We ran DFT-r2SCAN on RuMg3Gd2 (P4/mmm, tetragonal) (remark: the magnetic order is undecided) and found that its magnetic moment per atom is 0.00 Bohr magnetons per atom.
When Co2O(AsO4) (C2/c) is calculated with r²SCAN+U (remark: the magnetic order is undecided), the magnetic moment per atom is 0.25 Bohr magnetons per atom.
When LiTaMoO6 (P-421m) is calculated with r²SCAN, at 300 K with vibrations, the V(300 K) from r2SCAN with phonon contributions is 11.49 Å3/atom.
We ran G0W0 with the Wannier-Mott model (from r²SCAN) on Ca2MgP2 (Pnma) and found that its lowest direct exciton energy (G0W0+BSE) is 2.55 eV.
We ran DFT-r2SCAN on Pa2O4S (R-3m) (gap: HSE06, wavelength: 589, thickness: 500) and found that its computed Kane parameter E_p for the transition across the lowest direct bandgap is 1.03 eV.
We ran DFT-r2SCAN on Cr2Pb6O9 (R32, rhombohedral) and found that its volume per atom is 16.8 Å3/atom.
When Al2Co3Si2 (Cmmm, orthorhombic) is calculated with DFT-r2SCAN, the incompressibility is 193 GPa.
We ran DFT-HSE06 on Rb3As (P6_3/mmc, hexagonal) and found that its computed bandgap energy is 0.39 eV.